gaseous BMe3(PH3) (name: trimethyl(phosphine)boron) was studied in r²SCAN-D4//ωB97X-D3(BJ) (remark: not checked against measurements; the ion is at best metastable; a dipole-bound anion wouldn't show in this basis), where its adiabatic electron affinity (anion is a weakly bound complex of fragments) equals 0.15 eV.